Bi1 Ge1 In1 Te4, two-dimensional crystal | DFT-LDA (remark: doubtful) | conduction band minimum below the vacuum level 4.79 eV
ordered W<sub>0.5</sub>Mo<sub>0.5</sub>SSe, two-dimensional crystal, in-plane ε<sub>xx</sub> = ε<sub>yy</sub> = +0.75% | DFT (PBEsol) | conduction band minimum below the vacuum level 4.01 eV
BiSb3S6, sheet | HSE06@PBE | conduction band minimum below the vacuum level 4.84 eV
Ge1 Sb2 Te4, two-dimensional crystal | HSE06@PBE (remark: doubtful) | conduction band minimum below the vacuum level 4.41 eV
Bi3 Sb1 Te6, two-dimensional crystal | DFT-LDA | conduction band minimum below the vacuum level 4.39 eV
ordered Ge<sub>0.5</sub>Sn<sub>0.5</sub>I<sub>2</sub>, two-dimensional crystal, in-plane ε<sub>xx</sub> = ε<sub>yy</sub> = +1.5% | PBEsol+D3 | conduction band minimum below the vacuum level 3.98 eV
Hf1 S1 Se1, two-dimensional crystal | HSE06 hybrid DFT | conduction band minimum below the vacuum level 4.78 eV
SnS2, sheet | r2SCAN meta-GGA | conduction band minimum below the vacuum level 5.16 eV
SnS, sheet, -1.5% biaxial strain in its plane | DFT (PBE) | conduction band minimum below the vacuum level 3.13 eV
Mo1 Se2, two-dimensional crystal | DFT (PBEsol) | conduction band minimum below the vacuum level 3.80 eV
O1 Pb1, two-dimensional crystal, in-plane ε<sub>xx</sub> = ε<sub>yy</sub> = -1% | DFT (PBE) | conduction band minimum below the vacuum level 1.98 eV
Hf6 S10 Se1 Te1, two-dimensional crystal, in-plane ε<sub>xx</sub> = ε<sub>yy</sub> = +2% | PW91 | conduction band minimum below the vacuum level 5.08 eV
S1 Se1 W1, two-dimensional crystal | PBE0@PBE | conduction band minimum below the vacuum level 3.03 eV
S1 Te1 W1, two-dimensional crystal | r2SCAN meta-GGA (remark: doubtful) | conduction band minimum below the vacuum level 3.14 eV
Mg1 O2 Pb1, two-dimensional crystal, in-plane ε<sub>xx</sub> = ε<sub>yy</sub> = +1.5% | rSCAN (remark: doubtful) | conduction band minimum below the vacuum level 1.69 eV
ordered Hf<sub>0.5</sub>Zr<sub>0.5</sub>SSe, two-dimensional crystal | r2SCAN meta-GGA | conduction band minimum below the vacuum level 5.27 eV
Sb2 Te3, two-dimensional crystal | DFT (PBE) | conduction band minimum below the vacuum level 4.34 eV
Pt1 S2, two-dimensional crystal | HSE06 hybrid DFT | conduction band minimum below the vacuum level 4.37 eV
Cl2 Mg1, two-dimensional crystal | AM05 | conduction band minimum below the vacuum level 1.92 eV
Zn3CdBr8, sheet, on the lattice of Zn3CoBr8 | HSE06 hybrid DFT | conduction band minimum below the vacuum level 2.97 eV
Ge1 S1, two-dimensional crystal, in-plane ε<sub>xx</sub> = ε<sub>yy</sub> = +1.5% | DFT (PBE) (remark: doubtful: it relaxed to a cell whose proportions differ from the given one's by over 8%) | conduction band minimum below the vacuum level 3.29 eV
Se2 Sn1, two-dimensional crystal, in-plane ε<sub>xx</sub> = ε<sub>yy</sub> = +2.4% | HSE06@PBE | conduction band minimum below the vacuum level 5.23 eV
In1 Se1, two-dimensional crystal, in-plane ε<sub>xx</sub> = ε<sub>yy</sub> = -0.5% | DFT (PBE) | conduction band minimum below the vacuum level 4.44 eV
S1 Sb1 Sc1 Se1 Te1, two-dimensional crystal, in-plane ε<sub>xx</sub> = ε<sub>yy</sub> = +2% | DFT (PBE) (remark: doubtful) | conduction band minimum below the vacuum level 4.74 eV
ordered MoTe<sub>1.5</sub>S<sub>0.5</sub>, two-dimensional crystal, in-plane ε<sub>xx</sub> = ε<sub>yy</sub> = +2.4% | r2SCAN meta-GGA (remark: doubtful) | conduction band minimum below the vacuum level 4.05 eV
GaS, sheet, -0.5% uniaxial strain in its plane, at right angles to a shortest lattice vector | RPBE | conduction band minimum below the vacuum level 3.64 eV
ordered PbS<sub>0.5</sub>Se<sub>0.5</sub>, two-dimensional crystal, in-plane ε<sub>xx</sub> = ε<sub>yy</sub> = +2% | DFT (PBEsol) | conduction band minimum below the vacuum level 3.16 eV
Bi1 Sb5 Se3 Te6, two-dimensional crystal, uniaxially strained by -1.5% along a shortest lattice vector | revPBE+D3(BJ) | conduction band minimum below the vacuum level 4.12 eV
InS, sheet | DFT (PBE) | conduction band minimum below the vacuum level 4.67 eV
S1 Se1 Sn1, two-dimensional crystal, uniaxially strained by -2.4% along a shortest lattice vector | optB88-vdW (remark: doubtful) | conduction band minimum below the vacuum level 6.00 eV
Sb2 Se2 Sn1 Te2, two-dimensional crystal | rSCAN (remark: doubtful) | conduction band minimum below the vacuum level 4.30 eV
O3 Pb1 Se1, two-dimensional crystal, in-plane ε<sub>xx</sub> = ε<sub>yy</sub> = +0.75% | PBE0@PBE | conduction band minimum below the vacuum level 1.57 eV